HSE06 ΔSCF on r2SCAN+rVV10 geometries predicts that a surface O atom (bonded to 3 Zr, and to Al of the adsorbate; 0.8 Å below the adsorbate-free surface's top heavy atom) beside intact adsorbed AlCl3 on hydroxylated monoclinic ZrO2(-111), with 4.5 bridging OH per nm² (coverage 0.75 per nm²) (remark: its lab check passed, but had no case like this; a bond of the surface opens) has an O 1s core ionization energy (relative to the vacuum level of the surface with no adsorbate, calibrated using one experimental peak) of 534.85 eV and a binding energy offset of the oxygen 1s photoemission peak from the substrate's own peak of 0.22 eV.
PBEsol ΔSCF on r2SCAN+rVV10 geometries predicts that a surface O atom (bonded to H and 2 Hf; 0.3 Å below the adsorbate-free surface's top heavy atom) beside the adsorbed product of the step O-Hf(OtBu)3* + H2O → O-Hf(OH)(OtBu)2* + tBuOH (earlier: Hf(OtBu)4 binds at O-H and loses OtBu as tBuOH) on surface-hydroxylated m-HfO$_{2}$($\bar{1}$11) (2.3 OH_t and 2.3 OH_br per nm²) (0.76 nm⁻² coverage) (remark: its lab check passed, but had no case like this; the product may have lower forms) has an O 1s core ionization energy (relative to the vacuum level of the surface with no adsorbate, calibrated using one experimental peak) of 536.32 eV and a binding energy offset of the oxygen 1s photoemission peak from the substrate's own peak of 0.97 eV.
PBEsol ΔSCF on r2SCAN+rVV10 geometries gives a surface O atom (bonded to 2 Al, and to W of the adsorbate; 0.1 Å above the adsorbate-free surface's top heavy atom) beside intact adsorbed WF6 on bare amorphous Al2O3 (coverage 0.90 per nm²) (remark: its lab check passed, but had no case like this; one small patch, and a learned potential made the glass; partly dissociated, with a bond stretched by over 18%; at best metastable, as a reacted form is lower) an O 1s core ionization energy (relative to the vacuum level of the surface with no adsorbate, calibrated using one experimental peak) of 538.00 eV and a binding energy offset of the oxygen 1s photoemission peak from the substrate's own peak of 1.11 eV.
r2SCAN ΔSCF on r2SCAN+rVV10 geometries gives an O atom (bonded to H and C, and to In of the surface; donating an H bond to O) of intact adsorbed acetylacetone (enol) on pristine bixbyite-type In$_{2}$O$_{3}$(111) (0.56 nm⁻² coverage) (remark: at best metastable, as a reacted form is lower) an O 1s core ionization energy (relative to the vacuum level of the surface with no adsorbate, calibrated using one experimental peak) of 537.36 eV, a binding energy offset of the oxygen 1s photoemission peak from the substrate's own peak of 2.42 eV, an O 1s initial-state shift vs. the substrate line of 1.05 eV and a relaxation contribution to the O 1s chemical shift with respect to the substrate peak of 1.37 eV.
HSE06 ΔSCF on r2SCAN+rVV10 geometries gives an O atom (in CH5OSi; bonded to H and Si; accepting an H bond from O) of the adsorbed product of the step O-SiHMe(OEt)* + H2O → O-SiHMe(OH)* + EtOH (earlier: SiHMe(OEt)2 binds at O-H and loses OEt as EtOH) on a-SiO$_{2}$ (4.1 OH/nm²) (0.69 nm⁻² coverage) (remark: its lab check passed, but had no case like this; one small patch, and a learned potential made the glass; the surface is metastable, as it has a lower form; the product may have lower forms) an O 1s core ionization energy (relative to the vacuum level of the surface with no adsorbate, calibrated using one experimental peak) of 538.70 eV and a binding energy offset of the oxygen 1s photoemission peak from the substrate's own peak of 0.53 eV.
r2SCAN ΔSCF on r2SCAN+rVV10 geometries gives an O atom (bonded to 2 Ge of the surface) of reacted O3 (split into O (on Ge) and O2 (on Ge)) on Ge(100)(2×1) with 0.5 ML OH and 0.5 ML H paired on each dimer, with OH confined to one side of the row (0.78 nm⁻² coverage) (remark: other products may be lower) an O 1s core ionization energy (relative to the vacuum level of the surface with no adsorbate, calibrated using one experimental peak) of 535.03 eV.
RPBE ΔSCF on r2SCAN+rVV10 geometries gives an O atom (in C4H10O3P; bonded to H and P) of reacted BuPO3H2 (split into C4H10O3P (on Ti) and H (on Ti)) on clean TiN(100) (0.56 nm⁻² coverage) (remark: its lab check passed, but had no case like this; other products may be lower; the hole is probably overscreened in this small cell) an O 1s binding energy (referenced to the Fermi level, calibrated to one measured line) of 532.35 eV.
r2SCAN ΔSCF on r2SCAN+rVV10 geometries predicts that a surface O atom (bonded to Zn, and to Ga of the adsorbate; accepting an H bond from O; 0.6 Å above the adsorbate-free surface's top heavy atom) beside the adsorbed product of the step O-H* + Ga(NMe2)3 → O-Ga(NMe2)2* + HNMe2 on hydroxylated wurtzite ZnO(0001) (5.6 bridging OH/nm²) (0.92 nm⁻² coverage) (remark: its lab check passed, but had no case like this; the slab has an unscreened polarization field; the slab's own field lowers the top's lines by roughly 0.2 eV against the substrate's; the product may have lower forms) has an O 1s core ionization energy (relative to the vacuum level of the surface with no adsorbate, calibrated using one experimental peak) of 531.99 eV, a binding energy offset of the oxygen 1s photoemission peak from the substrate's own peak of -1.29 eV and an O 1s initial-state shift vs. the substrate line of -1.53 eV.
PBEsol ΔSCF on r2SCAN+rVV10 geometries predicts that an O atom (in C8H21HfO4; bonded to C and Hf; O-C 1.40 Å, O-Hf 1.91 Å) of reacted Hf(OEt)4 (turned into C8H21HfO4 (with H from the slab, on Ru)) on Ru(0001) slab with H adatoms in threefold fcc sites at full monolayer coverage (0.63 nm⁻² coverage) (remark: its lab check passed, but had no case like this; other products may be lower) has an O 1s binding energy (referenced to the Fermi level, calibrated to one measured line) of 530.95 eV.
PBEsol ΔSCF on r2SCAN+rVV10 geometries gives a surface O atom (bonded to H and 2 La, and to C of the adsorbate; donating an H bond to O; 0.1 Å above the adsorbate-free surface's top heavy atom) beside intact adsorbed HCOOH on hydroxylated hexagonal La$_{2}$O$_{3}$(0001) (10.0 OH/nm²) (0.83 nm⁻² coverage) (remark: its lab check passed, but had no case like this; one of several forms of this termination; the surface is metastable, as it has a lower form; at best metastable, as a reacted form is lower; a bond of the surface opens; a little less sure, as it converged slowly) an O 1s core ionization energy (relative to the vacuum level of the surface with no adsorbate, calibrated using one experimental peak) of 536.11 eV.
r2SCAN ΔSCF predicts that an O atom (bonded to 1 Al at 1.77 Å, 1 Hf at 1.99 Å and 1 Ti at 2.04 Å; bonded to the added Al; 2.0 Å into the monoclinic HfO2(010) from the electrode's outer plane) at Al on Hf's site (3.3 Å into the monoclinic HfO2(010) from the electrode's outer plane) in a stack of monoclinic HfO2(010) between TiN(001) electrodes (remark: atoms' shifts narrowly missed their lab check; one small model of the interface; the stack has a lower, rebuilt form; the oxide's binding energies are probably too high) has an O 1s BE (vs. E$_{F}$, calibrated to one measured line) of 530.75 eV.
PBEsol ΔSCF on r2SCAN+rVV10 geometries gives a surface O atom (bonded to H and 2 Pt; 0.5 Å above the adsorbate-free surface's top heavy atom) beside the adsorbed product of the step RuCp2 → C10H9Ru* + H* (RuCp2 dissociates at a C-H bond of a ring) on Pt(111) slab with a p(2×2) array of O adatoms in threefold fcc positions (¼ monolayer) (0.94 nm⁻² coverage) (remark: its lab check passed, but had no case like this; the program warned about the relaxation's electronic state; the product may have lower forms) an O 1s binding energy (referenced to the Fermi level, calibrated to one measured line) of 530.28 eV.
r2SCAN ΔSCF on r2SCAN+rVV10 geometries gives an O atom (bonded to 2 Si of the surface) of reacted N2O (split into N2 (with no bond to the surface) and O (on Si)) on clean Si$_{0.5}$Ge$_{0.5}$(100)-p(2×2) with buckled dimers (0.82 nm⁻² coverage) (remark: one random arrangement of the alloy; other products may be lower) an O 1s core ionization energy (relative to the vacuum level of the surface with no adsorbate, calibrated using one experimental peak) of 536.13 eV.
PBEsol ΔSCF on r2SCAN+rVV10 geometries predicts that a surface O atom (bonded to 3 Mg, and to B of the adsorbate; 0.3 Å above the adsorbate-free surface's top heavy atom) beside intact adsorbed BCl3 on hydroxylated MgO(111) surface with 13.1 bridging OH groups per nm² (1.09 nm⁻² coverage) (remark: its lab check passed, but had no case like this; a bond of the surface opens) has an O 1s core ionization energy (relative to the vacuum level of the surface with no adsorbate, calibrated using one experimental peak) of 533.68 eV and a binding energy offset of the oxygen 1s photoemission peak from the substrate's own peak of 1.32 eV.
PBEsol ΔSCF on r2SCAN+rVV10 geometries gives an O atom (bonded to H and C, and to Ti of the surface; donating an H bond to Cl) of intact adsorbed MeOH on chlorinated rutile TiO2(110), with 2.6 terminal Cl and 2.6 bridging Cl per nm² (0.87 nm⁻² coverage) (remark: its lab check passed, but had no case like this) an O 1s core ionization energy (relative to the vacuum level of the surface with no adsorbate, calibrated using one experimental peak) of 539.25 eV and a binding energy offset of the oxygen 1s photoemission peak from the substrate's own peak of 2.72 eV.
HSE06 ΔSCF on r2SCAN+rVV10 geometries gives an O atom (bonded to 2 Si of the surface) of reacted H2O2 (split into H2O (with no bond to the surface) and O (on Si)) on Si(111):Cl with a single Cl on every topmost Si atom (0.87 nm⁻² coverage) (remark: other products may be lower) an O 1s core ionization energy (relative to the vacuum level of the surface with no adsorbate, calibrated using one experimental peak) of 536.74 eV.